Computed values

## CH3N(a) → CH2N(a) + H(a) on the Si-terminated (110) face of Mo3Si
harmonic transition-state theory on rev-vdW-DF2 results
remark: this method missed its lab check on barriers
base-10 logarithm of the forward reaction rate constant in s⁻¹ at 200 °C: 4.5
base-10 logarithm of the forward reaction rate constant in s⁻¹ at 300 °C: 5.9
base-10 logarithm of the forward reaction rate constant in s⁻¹ at 400 °C: 6.9
log10 of the reverse reaction rate per site in s⁻¹ at unit coverages and 300 °C: 10.1

## reaction COOH* → CO* + OH* on Ni-terminated δ-Ni2Si(100) (axes b < a < c)
harmonic transition-state theory on optB88-vdW//rev-vdW-DF2 results
remark: the same calculation in rev-vdW-DF2 missed its lab check on barriers
base-10 logarithm of the forward reaction rate constant in s⁻¹ at 200 °C: 12.2
base-10 logarithm of the forward reaction rate constant in s⁻¹ at 300 °C: 12.5
base-10 logarithm of the forward reaction rate constant in s⁻¹ at 400 °C: 12.7
log10 of the reverse reaction rate per site in s⁻¹ at unit coverages and 300 °C: 2.3

## elementary step CCHCHCO* + * → CHCHC* + CO* on Ru(10-11)
harmonic transition-state theory on RPBE//rev-vdW-DF2 results
base-10 logarithm of the forward reaction rate constant in s⁻¹ at 200 °C: 7.5
base-10 logarithm of the forward reaction rate constant in s⁻¹ at 300 °C: 8.7
base-10 logarithm of the forward reaction rate constant in s⁻¹ at 400 °C: 9.5
log10 of the reverse reaction rate per site in s⁻¹ at unit coverages and 300 °C: 1.3

## *CH3NC(CH3)NC + *O → *CH2NC(CH3)NC + *OH on Ir(111)
harmonic transition-state theory on optB88-vdW//rev-vdW-DF2 results
remark: the same calculation in rev-vdW-DF2 missed its lab check on barriers
log10(kf/s⁻¹) at 200 °C, per site at unit coverages: 0.4
log10(kf/s⁻¹) at 300 °C, per site at unit coverages: 2.5
log10(kf/s⁻¹) at 400 °C, per site at unit coverages: 4.0
log10 of the reverse reaction rate per site in s⁻¹ at unit coverages and 300 °C: 1.9

## bond cleavage in Ta(NH2)Cl2* yielding Ta(NH2)Cl* + Cl* on ε-TaN(10-11) terminated by N atoms
harmonic transition-state theory on optB88-vdW//rev-vdW-DF2 results
remark: the same calculation in rev-vdW-DF2 missed its lab check on barriers
base-10 logarithm of the forward reaction rate constant in s⁻¹ at 200 °C: 11.2
base-10 logarithm of the forward reaction rate constant in s⁻¹ at 300 °C: 11.5
base-10 logarithm of the forward reaction rate constant in s⁻¹ at 400 °C: 11.7
log10 of the reverse reaction rate per site in s⁻¹ at unit coverages and 300 °C: 6.2

## reaction NiCl* → Ni* + Cl* on Al/Ni-terminated NiAl(110) precovered with 7.5 AlCl per nm², periodic surface cell of 0.94 square nanometres
harmonic transition-state theory on r²SCAN+rVV10//rev-vdW-DF2 results
remark: the same calculation in rev-vdW-DF2 missed its lab check on clean surfaces' barriers; the layer rearranges into a higher form than its reference, and a lower one may exist; the barrier may be far too high, as the top wasn't joined to the reactant; no saddle, as the path falls straight to the products
base-10 logarithm of the forward reaction rate constant in s⁻¹ at 200 °C: 5.5
base-10 logarithm of the forward reaction rate constant in s⁻¹ at 300 °C: 6.6
base-10 logarithm of the forward reaction rate constant in s⁻¹ at 400 °C: 7.5

## the reaction MoO2Cl2* → MoO2Cl* + Cl* on Mo(110) precovered with 3.6 C2H5 per nm², 1.12 nm² cell
harmonic transition-state theory on RPBE//rev-vdW-DF2 results
remark: it may split as it lands; no saddle, and the path may rise further; may be too fast, as any rise to the separated fragments isn't counted
base-10 logarithm of the forward reaction rate constant in s⁻¹ at 200 °C: 11.6
base-10 logarithm of the forward reaction rate constant in s⁻¹ at 300 °C: 11.8
base-10 logarithm of the forward reaction rate constant in s⁻¹ at 400 °C: 12.0

## the reaction CH3C(O)CHC(O)CH2O* → CH3C(O)CHC(O)CHO* + H* on Cu(111)
harmonic transition-state theory on r²SCAN+rVV10//rev-vdW-DF2 results
remark: the same calculation in rev-vdW-DF2 missed its lab check on barriers
base-10 logarithm of the forward reaction rate constant in s⁻¹ at 200 °C: 5.2
base-10 logarithm of the forward reaction rate constant in s⁻¹ at 300 °C: 6.6
base-10 logarithm of the forward reaction rate constant in s⁻¹ at 400 °C: 7.6
log10 of the reverse reaction rate per site in s⁻¹ at unit coverages and 300 °C: 7.9

## the reaction BBB* → B2* + B* on Si-terminated C54-TiSi2(111)
harmonic transition-state theory on optB88-vdW//rev-vdW-DF2 results
remark: the same calculation in rev-vdW-DF2 missed its lab check on barriers; the surface itself rearranges; only an estimate, as no saddle converged
base-10 logarithm of the forward reaction rate constant in s⁻¹ at 200 °C: 6.8
base-10 logarithm of the forward reaction rate constant in s⁻¹ at 300 °C: 7.9
base-10 logarithm of the forward reaction rate constant in s⁻¹ at 400 °C: 8.6
log10 of the reverse reaction rate per site in s⁻¹ at unit coverages and 300 °C: 5.6

## the reaction SiFI2* → SiI2* + F* on Si-terminated TaSi2(10-12)
harmonic transition-state theory on rev-vdW-DF2 results
remark: this method missed its lab check on barriers
base-10 logarithm of the forward reaction rate constant in s⁻¹ at 200 °C: 6.7
base-10 logarithm of the forward reaction rate constant in s⁻¹ at 300 °C: 7.8
base-10 logarithm of the forward reaction rate constant in s⁻¹ at 400 °C: 8.5
log10 of the reverse reaction rate per site in s⁻¹ at unit coverages and 300 °C: 10.0

## the reaction CCHCHCCHC* → CCHCHC* + CHC* on Rh(111) precovered with 3.0 I per nm², 1.01 nm² cell
harmonic transition-state theory on rev-vdW-DF2 results
remark: this method missed its lab check on clean surfaces' barriers
base-10 logarithm of the forward reaction rate constant in s⁻¹ at 200 °C: -2.5
base-10 logarithm of the forward reaction rate constant in s⁻¹ at 300 °C: 0.3
base-10 logarithm of the forward reaction rate constant in s⁻¹ at 400 °C: 2.2
log10 of the reverse reaction rate per site in s⁻¹ at unit coverages and 300 °C: 0.3

## RuCl(CO)2(ads) → RuCl(CO)(ads) + CO(ads) on RuAl(100) with Al termination
harmonic transition-state theory on optB88-vdW//rev-vdW-DF2 results
remark: the same calculation in rev-vdW-DF2 missed its lab check on barriers
base-10 logarithm of the forward reaction rate constant in s⁻¹ at 200 °C: -4.6
base-10 logarithm of the forward reaction rate constant in s⁻¹ at 300 °C: -1.7
base-10 logarithm of the forward reaction rate constant in s⁻¹ at 400 °C: 0.3
log10 of the reverse reaction rate per site in s⁻¹ at unit coverages and 300 °C: 7.9